DFT results

Task: estimate the r2SCAN meta-GGA result for WRuZn (P4/nmm, #129).
Answer: mean net atomic charge of W from Bader analysis 0.48 e, mean net atomic charge of Ru from Bader analysis -0.67 e and mean net atomic charge of Zn from Bader analysis 0.20 e

Q: What does r2SCAN meta-GGA give for Sc3GaS2 (Immm, #71)?
A: The mean net atomic charge of Sc from Bader analysis is 1.60 e, the mean net atomic charge of Ga from Bader analysis is -1.70 e and the mean net atomic charge of S from Bader analysis is -1.55 e.

Task: estimate the r2SCAN meta-GGA result for Ti2RhSn (P4/mmm, #123).
Answer: mean net atomic charge of Ti from Bader analysis 1.12 e, mean net atomic charge of Rh from Bader analysis -1.54 e and mean net atomic charge of Sn from Bader analysis -0.69 e

Task: estimate the r2SCAN+rVV10 result for Sb4Se3S3 (P2_1/m, #11).
Answer: mean net atomic charge of Sb from Bader analysis 1.15 e, mean net atomic charge of Se from Bader analysis -0.66 e and mean net atomic charge of S from Bader analysis -0.87 e

Q: What does r2SCAN meta-GGA give for Mo6GeSi (Pm-3, #200)?
A: The mean net atomic charge of Mo from Bader analysis is 0.21 e, the mean net atomic charge of Ge from Bader analysis is -0.65 e and the mean net atomic charge of Si from Bader analysis is -0.61 e.

Q: What does r2SCAN meta-GGA give for YIrAl (Pnma, #62)?
A: The mean net atomic charge of Y from Bader analysis is 1.68 e, the mean net atomic charge of Ir from Bader analysis is -3.26 e and the mean net atomic charge of Al from Bader analysis is 1.58 e.

Task: estimate the r2SCAN meta-GGA result for Zr2FeNiSb2 (R3m, #160).
Answer: mean net atomic charge of Zr from Bader analysis 1.48 e, mean net atomic charge of Fe from Bader analysis -0.82 e, mean net atomic charge of Ni from Bader analysis -0.87 e and mean net atomic charge of Sb from Bader analysis -0.64 e

Q: What does r2SCAN+rVV10 give for Ba2MgPt (P3m1)?
A: The mean net atomic charge of Ba from Bader analysis is 0.74 e, the mean net atomic charge of Mg from Bader analysis is 0.90 e and the mean net atomic charge of Pt from Bader analysis is -2.38 e.

Task: estimate the r2SCAN meta-GGA result for Ag5AuF4 (Cm, #8).
Answer: mean net atomic charge of Ag from Bader analysis 0.55 e, mean net atomic charge of Au from Bader analysis 0.18 e and mean net atomic charge of F from Bader analysis -0.73 e

Task: estimate the r2SCAN meta-GGA result for Sc6SnGe2Se3 (C2/m, #12).
Answer: mean net atomic charge of Sc from Bader analysis 1.60 e, mean net atomic charge of Sn from Bader analysis -1.59 e, mean net atomic charge of Ge from Bader analysis -1.88 e and mean net atomic charge of Se from Bader analysis -1.42 e

Q: What does r2SCAN meta-GGA give for KOs2O6 (P-1, #2)?
A: The mean net atomic charge of K from Bader analysis is 0.89 e, the mean net atomic charge of Os from Bader analysis is 2.41 e and the mean net atomic charge of O from Bader analysis is -0.95 e.

Q: What does r2SCAN meta-GGA give for Ba2Cu15Zn2 (R-3m)?
A: The mean net atomic charge of Ba from Bader analysis is 1.17 e, the mean net atomic charge of Cu from Bader analysis is -0.18 e and the mean net atomic charge of Zn from Bader analysis is 0.17 e.

Q: What does r2SCAN+rVV10 give for Y6SbTe3Se2 (C2/m, #12)?
A: The mean net atomic charge of Y from Bader analysis is 1.66 e, the mean net atomic charge of Sb from Bader analysis is -1.96 e, the mean net atomic charge of Te from Bader analysis is -1.49 e and the mean net atomic charge of Se from Bader analysis is -1.76 e.

Q: What does r2SCAN+rVV10 give for Cs2Na3I5 (C2/m, #12)?
A: The mean net atomic charge of Cs from Bader analysis is 0.81 e, the mean net atomic charge of Na from Bader analysis is 0.87 e and the mean net atomic charge of I from Bader analysis is -0.85 e.

Q: What does r2SCAN meta-GGA give for Cr2Rh3Ir3 (Pm, #6)?
A: The mean net atomic charge of Cr from Bader analysis is 1.08 e, the mean net atomic charge of Rh from Bader analysis is -0.22 e and the mean net atomic charge of Ir from Bader analysis is -0.50 e.

Q: What does r2SCAN meta-GGA give for YScAu2 (P4/mmm, #123)?
A: The mean net atomic charge of Y from Bader analysis is 1.72 e, the mean net atomic charge of Sc from Bader analysis is 1.66 e and the mean net atomic charge of Au from Bader analysis is -1.69 e.

Q: What does r2SCAN meta-GGA give for double perovskite Cs2AgInF6 (Fm-3m)?
A: The mean net atomic charge of Cs from Bader analysis is 0.92 e, the mean net atomic charge of Ag from Bader analysis is 0.81 e, the mean net atomic charge of In from Bader analysis is 2.16 e and the mean net atomic charge of F from Bader analysis is -0.80 e.

Q: What does r2SCAN meta-GGA give for Ag2AuV3S6 (P-62m)?
A: The mean net atomic charge of Ag from Bader analysis is 0.35 e, the mean net atomic charge of Au from Bader analysis is 0.06 e, the mean net atomic charge of V from Bader analysis is 1.43 e and the mean net atomic charge of S from Bader analysis is -0.84 e.

Task: estimate the r2SCAN meta-GGA result for NpPuS3 (Pnma).
Answer: mean net atomic charge of Np from Bader analysis 1.88 e, mean net atomic charge of Pu from Bader analysis 1.78 e and mean net atomic charge of S from Bader analysis -1.22 e

Q: What does r2SCAN meta-GGA give for K2CeUO6 (Fm-3m, #225)?
A: The mean net atomic charge of K from Bader analysis is 0.86 e, the mean net atomic charge of Ce from Bader analysis is 2.39 e, the mean net atomic charge of U from Bader analysis is 2.98 e and the mean net atomic charge of O from Bader analysis is -1.18 e.

Task: estimate the r2SCAN+U result for Mg14AlCrO16 (Pmmm, #47).
Answer: mean net atomic charge of Mg from Bader analysis 1.74 e, mean net atomic charge of Al from Bader analysis 2.57 e, mean net atomic charge of Cr from Bader analysis 0.91 e and mean net atomic charge of O from Bader analysis -1.74 e

Q: What does r2SCAN meta-GGA give for La3AgIn3 (C2/m, #12)?
A: The mean net atomic charge of La from Bader analysis is 1.36 e, the mean net atomic charge of Ag from Bader analysis is -0.88 e and the mean net atomic charge of In from Bader analysis is -1.07 e.

Q: What does r2SCAN+rVV10 give for C6H6AsBrO3 (P2_1/c, #14)?
A: The mean net atomic charge of C from Bader analysis is -0.08 e, the mean net atomic charge of H from Bader analysis is 0.29 e, the mean net atomic charge of As from Bader analysis is 2.50 e, the mean net atomic charge of O from Bader analysis is -1.22 e and the mean net atomic charge of Br from Bader analysis is -0.07 e.

Task: estimate the r2SCAN+rVV10 result for C3H5ClN2O (P2_1/c, #14).
Answer: mean net atomic charge of C from Bader analysis 0.64 e, mean net atomic charge of H from Bader analysis 0.34 e, mean net atomic charge of O from Bader analysis -0.73 e, mean net atomic charge of N from Bader analysis -1.06 e and mean net atomic charge of Cl from Bader analysis -0.76 e

Task: estimate the r2SCAN meta-GGA result for YNi3Si2 (C2/m).
Answer: mean net atomic charge of Y from Bader analysis 1.72 e, mean net atomic charge of Ni from Bader analysis -0.51 e and mean net atomic charge of Si from Bader analysis -0.10 e

Q: What does r2SCAN meta-GGA give for RbMo3S3 (P63/m)?
A: The mean net atomic charge of Rb from Bader analysis is 0.84 e, the mean net atomic charge of Mo from Bader analysis is 0.76 e and the mean net atomic charge of S from Bader analysis is -1.05 e.

Task: estimate the r2SCAN meta-GGA result for Cs2Pt(CN)4Cl2 (C2/c).
Answer: mean net atomic charge of Cs from Bader analysis 0.91 e, mean net atomic charge of Pt from Bader analysis 1.07 e, mean net atomic charge of C from Bader analysis 0.87 e, mean net atomic charge of N from Bader analysis -1.38 e and mean net atomic charge of Cl from Bader analysis -0.43 e

Task: estimate the r2SCAN meta-GGA result for Zr3TiIn2 (Cmmm, #65).
Answer: mean net atomic charge of Zr from Bader analysis 0.55 e, mean net atomic charge of Ti from Bader analysis 0.34 e and mean net atomic charge of In from Bader analysis -0.99 e

Q: What does r2SCAN meta-GGA give for TaNbVRh (P4mm, #99)?
A: The mean net atomic charge of Ta from Bader analysis is 0.47 e, the mean net atomic charge of Nb from Bader analysis is 0.50 e, the mean net atomic charge of V from Bader analysis is 0.31 e and the mean net atomic charge of Rh from Bader analysis is -1.28 e.

Task: estimate the r2SCAN meta-GGA result for EuAcPd4 (F-43m, #216).
Answer: mean net atomic charge of Eu from Bader analysis 1.20 e, mean net atomic charge of Ac from Bader analysis 1.54 e and mean net atomic charge of Pd from Bader analysis -0.69 e

Task: estimate the r2SCAN meta-GGA result for Sr4Mg3Rh2 (C2/m, #12).
Answer: mean net atomic charge of Sr from Bader analysis 1.08 e, mean net atomic charge of Mg from Bader analysis 0.57 e and mean net atomic charge of Rh from Bader analysis -3.01 e

Q: What does r2SCAN meta-GGA give for Al5As3S3 (Pmm2, #25)?
A: The mean net atomic charge of Al from Bader analysis is 2.20 e, the mean net atomic charge of As from Bader analysis is -2.10 e and the mean net atomic charge of S from Bader analysis is -1.56 e.